{"formula": "Pt2TeSeS2", "sg": "P3m1", "case": "2 + 2 superlattice", "xc": "r2SCAN+D3(BJ)", "density of states within about 0.4 eV of the Fermi energy [states/eV per atom]": 0.219}